DFT results

When O_i defect in amorphous In-Ga-Zn oxide, cation ratio In:Ga:Zn = 2:1:1 (at a site where it rests at charge 0 as a peroxide ion, with O bonded to Zn at 2.06 Å, In at 2.18 Å, In at 2.40 Å, and O bonded to In at 2.16 Å, In at 2.19 Å, Zn at 2.28 Å, Fermi level at the conduction band minimum, against ½O2) is calculated with HISS (remark: a learned potential made the glass; not checked against measurements, and a related check on crystals missed; one site in one model; a lower form exists), the formation energy (charge -2) is -1.53 eV.

When one impact of a neutral 50 eV Ar atom on clean TiN(100) (incident along the normal, aimed at a point 0.1 Å from the highest atom, which is N, on a line that passes 0.10 Å from N at the top and 0.10 Å from Ti 2.2 Å below the top, slab at 0 K, at the moment of the greatest force on the projectile) is calculated with PBEsol on r²SCAN geometries (remark: not checked against measurements; one trajectory, not a mean), the potential energy (relative to the slab at rest and the projectile far away) is 18.99 eV.

When Ir diffusing by the vacancy mechanism in TiC (Fm$\bar{3}$m) (on C's site, paired with a vacancy of C) is calculated with PBEsol on r²SCAN geometries (remark: not checked against measurements; activation energies built on it missed their lab check), the migration barrier (in all three dimensions) is 2.43 eV and the top of the highest hop in which the guest moves (above the lowest guest-vacancy pair) is 2.43 eV.

When an O atom (bonded to 2 In and 2 Zn; 3.91 Å from the defect) at interstitial H (charge +1; as a hydroxyl; nearest metals In at 2.6 Å, In at 2.7 Å, In at 3.0 Å, In at 3.1 Å and In at 3.1 Å) in amorphous In-Zn-O with In:Zn = 2:1 is calculated with DFT (r2SCAN) (remark: such values missed their lab check; a learned potential made the glass; includes a lasting rearrangement of the glass), the quadrupole coupling C_Q of ¹⁷O is -3.04 MHz and the field-gradient asymmetry η is 0.33.

When γ-InSe (R3m) doped with As on 3.12% of the Se sites (5.3×10²⁰ cm⁻³) (bulk layered crystal, periodic array of neutral dopants, site beside 3 In (in its layer's lower half, along z), at the undoped r2SCAN+rVV10 lattice, site symmetry 3m, no spin-orbit coupling) is calculated with LAK on r²SCAN+rVV10 geometries (remark: not checked against measurements; another form is close in energy, and other methods may prefer it), the Fermi level below the valence band edge (undoped host with as many holes in jellium) is 0.309 eV.

We ran r²SCAN+rVV10 on rev-vdW-DF2 geometries on an ordered monolayer of the carboxylic acid C12H24O3 (R-COOH → RCOO* + H*, R = 11-hydroxyundecyl, H* on a surface anion) on bare monoclinic HfO$_2$(001) substrate (2.53 molecules per nm², 2 per cell) (remark: this kind of calculation missed its lab check; such changes were mostly too negative; the surface may rebuild to a lower form; includes a rearrangement of the surface) and found that its change in work function on coating (the step in the vacuum level, with no band bending) is -1.75 eV.

When a surface O atom (bonded to 2 La, and to Ta of the adsorbate; 0.2 Å below the adsorbate-free surface's top heavy atom) beside the adsorbed product of the step O-Ta(NtBu)(NEt2)2* + H2O → O-Ta(NtBu)(NEt2)(OH)* + HNEt2 (earlier: Ta(NtBu)(NEt2)3 binds at O-H and loses NEt2 as HNEt2) on hydroxylated hexagonal La2O3(0001), with 10.0 OH per nm² (coverage 0.83 per nm²) is calculated with r²SCAN+rVV10 (remark: one of several forms of this termination; the surface is metastable, as it has a lower form; the product may have lower forms), the shortest bond length O-La is 2.43 Å, the longest bond length O-La is 2.59 Å and the bond length O-Ta (to the adsorbate) is 1.89 Å.

When randomly placed Ag atoms on Mo sites in Mo (Im$\bar{3}$m) (6.0 per 100 lattice sites) is calculated with DFT-PBEsol, the density of states at the Fermi level is 0.62 states/(eV atom).

We ran hybrid DFT (HSE06) on an O vacancy decorated with 2 H atoms in the interfacial region of Si$_4$O$_5$N$_2$ on Si(001) (0.6 Å into the amorphous Si4O5N2 from interface 1) (remark: one site in one model; one charge is only metastable; this method missed its lab check) and found that its transition level above valence band of Si (+2/+1) is -0.25 eV, its transition level above valence band of Si (+2/0) is -1.13 eV and its transition level above valence band of Si (+1/0) is -2.01 eV.

We ran HSE06 (partly with r²SCAN force constants) + T-matrix on Ta on Si's site in β-Si3N4 (P63/m) (charge +1) (remark: not checked against measurements; the defect's scattering is probably a little low; a charged defect's resonance can depend on the cell's size; this method makes the pure crystal's conductivity far too high) and found that its lowest resonant phonon-scattering frequency (sharp or broad, from the scattering phase shifts) is 3.2 THz.

When interstitial C atom in the vicinity of the a-Al$_2$O$_3$/a-InGaZn$_4$O$_7$ interface (0.1 Å into the amorphous Al2O3 from interface 2, bonded to 2 O + 1 Zn at charge +3, bonded to 1 Ga + 1 O + 1 Zn at charge 0) is calculated with HISS (remark: one site in one model; one charge is only metastable; includes a wider rearrangement of the stack; the defect moves or rebonds away from this site; the same calculation in HSE06 missed its lab check), the transition level above valence band of amorphous InGaZn4O7 (+2/+1) is 5.45 eV and the transition level above valence band of amorphous InGaZn4O7 (+2/0) is 4.45 eV.

When Ba-substituted Pbca Hf$_{0.5}$Zr$_{0.5}$O$_2$ (antipolar orthorhombic), Ba/(all cations) = 3.12%, compensating O vacancy site fraction = 1.56% (clamped to the polar phase's (111) plane at +3% biaxial strain, in its own lowest orientation, one quasi-random Zr16Hf15BaO63 cell) is calculated with r²SCAN+rVV10, the effective coordination number of O is 3.3 and the mean bond length of O is 2.153 Å.

We ran r²SCAN-D4/SMD//B3LYP-D4 on H$_3$PO$_4$-induced splitting of SiH(GeH$_3$)$_2$-OH (SiGe model cluster) at its Si–O bond under aqueous conditions (3 further explicit waters, etchant at 1 mol/L, an alternative to the lowest path found, associative path) (remark: this method missed its lab check; rough, as a constrained structure stands in for a saddle) and found that its Gibbs energy barrier at 25 °C (largest rise from the reactants or any minimum reached first) is 61.7 kJ/mol.

We ran HSE06 on r²SCAN geometries on an O atom (bonded to 2 In and 2 Zn at 1.97 to 2.18 Å) in amorphous In-Zn-O with In:Zn = 5:1 (defect-free, quenched sample 5) (remark: such values missed their lab check; a learned potential made the glass; the sign means little, as η is near 1) and found that its quadrupole coupling C_Q of ¹⁷O is -1.53 MHz.

We ran r²SCAN on HSE06 geometries on a K atom occupying a Zn lattice site in ZnO (charge 0, spin 1/2, about Cs symmetry, nucleus: Zn with 4 O at 1.93 to 2.04 Å, 2.04 Å from the atom with the most spin, mean of 2 alike) (remark: the isotropic part lacks core polarization) and found that its isotropic ⁶⁷Zn hyperfine coupling a is -14.0 MHz and its axial ⁶⁷Zn hyperfine coupling b (A∥ = a + 2b) is -1.32 MHz.

When bulk CdTe (F-43m) in which 6.25% of the tellurium sites are occupied by chlorine (impurity density 9.0×10²⁰ cm⁻³) (periodic array of neutral dopants, at the undoped r2SCAN+rVV10 lattice, no spin-orbit coupling) is calculated with TASK on r²SCAN geometries (remark: the same calculation in HSE06 missed its lab check; the mass is rough, as the band is strongly mixed; the sampled k-points may miss some valleys), the optical effective mass of the electrons is 0.427 m_e and the unscreened plasma energy is 1.71 eV.

When F at the Σ9 (114)[1-10] symmetric tilt grain boundary in fcc Ir (substituting for Ir, 3.19 solute atoms per nm²) is calculated with DFT (r2SCAN) (remark: a lower structure may exist), the shortest F-Ir distance is 2.10 Å, the shortest F-F distance is 2.72 Å, the Bader charge of the F solute is -0.62 e and the expansion normal to the boundary, relative to the clean one is 0.01 Å.

We ran DFT (r2SCAN) on a Si atom occupying an Al lattice site in luzonite-type Ga$_{0.75}$Al$_{0.25}$As (an ordered alloy) and found that its Bader charge of the Si atom (defect charge +1) is 1.19 e.

We ran ωB97M-V//ωB97X-D3(BJ) on the gas-phase oxidative addition NbCp(CO)3 + SiH2Cl2 → NbH(SiHCl2)Cp(CO)3 (remark: this method missed its lab check on transition metals' reaction enthalpies) and found that its reaction enthalpy at 298 K is -143.1 kJ/mol, its Gibbs energy of reaction at 100 °C and 1 bar is -76.4 kJ/mol, its Gibbs energy of reaction at 200 °C and 1 bar is -57.9 kJ/mol, its Gibbs energy of reaction at 300 °C and 1 bar is -39.6 kJ/mol and its Gibbs energy of reaction at 400 °C and 1 bar is -21.4 kJ/mol.

We ran harmonic transition-state theory on rev-vdW-DF2 on the reaction Rh(C2H4)2(acac)* → Rh(C2H4)2* + acac* on Rh(111) precovered with 7.6 CO per nm² (1.57 nm² cell, acac: acetylacetonate) (remark: this method missed its lab check on clean surfaces' barriers; the barrier may be far too high, as the path may not begin at the reactant's lowest pose; DFT didn't follow the whole path; may be too fast, as any rise to the separated fragments isn't counted) and found that its log10 of the forward rate constant in s⁻¹ (200 °C) is 2.3, its log10 of the forward rate constant in s⁻¹ (300 °C) is 4.4, its log10 of the forward rate constant in s⁻¹ (400 °C) is 5.9 and its log10 of the reaction probability per collision from the gas (300 °C, if the layer doesn't block it) is -1.3.

We ran ωB97M-V//ωB97X-D3(BJ) on the gas-phase dissociation CoCp(SMe2)⁺ → Co(SMe2)⁺ + Cp (remark: not checked against measurements) and found that its dissociation energy at 0 K is 3.42 eV.

When the gas-phase reaction NbCl5(PH3) → NbCl5 + PH3 is calculated with a collision-limit estimate on ωB97M-V//PBE0-D3(BJ) (remark: not checked against measurements), the log10 of an upper bound on the high-pressure rate constant in s⁻¹ (200 °C) is 11.3 and the log10 of an upper bound on the high-pressure rate constant in s⁻¹ (300 °C) is 12.3.

When a F atom occupying an O lattice site paired with a Ga atom occupying a Ge lattice site in argutite (GeO$_2$) (in its lowest form at each charge) is calculated with DD-r²SCAN (remark: not checked against measurements), the relaxation volume (charge 0) is 3.5 Å³, the slope of the formation energy with tensile biaxial strain in the (001) plane (charge 0) is -74 meV/% and the slope of the formation energy with tensile strain under uniaxial stress along [100] (charge 0) is -19 meV/%.

When a layer of atomic O on the N-terminated ε-TaN(10-11) surface (4.8 O atoms/nm²) is calculated with r²SCAN+rVV10 on rescaled rev-vdW-DF2 geometries (remark: the same calculation in rev-vdW-DF2 missed its lab check on pure metals), the mean adsorption energy per O atom (O taken from gaseous H2O minus H2, negative if exothermic) is -2.08 eV.